Simulation summary

formula & space group & system & functional & remark & net magnetization [Bohr magnetons per atom] & experiment \\
\hline
hcp Ni & P63/mmc & - & GGA-PBE & - & 0.65 & Ni (fcc, Fm-3m): saturation moment per atom = 0.61 μB (298 K) \\
MoV3Se8 & C2/m & -2.4% biaxial strain in the (001) plane & r²SCAN & - & 0.35 & - \\
huntite-type Fe$_{3}$LaB$_{4}$O$_{12}$ & - & +1.5% (0001) biaxial strain, out-of-plane dimension fixed & GGA-PBEsol & not the ground state & 0.75 & - \\
PdCo$_{4}$Fe$_{5}$ & P4/mmm & -2% (001) biaxial strain & GGA-PBE & - & 2.09 & - \\
RuZrBa$_{2}$O$_{6}$ & Fm$\bar{3}$m & - & GGA-PBEsol & - & 0.20 & - \\
CsNaMnO2 & Cccm & - & PBE+U & - & 0.00 & - \\
VLaO$_{3}$ & Pnma & alternating spin-up and spin-down (001) planes & GGA-PBE & - & 0.00 & - \\
RhMnSb$_{6}$ & C2/m & - & GGA-PBE & - & 0.25 & - \\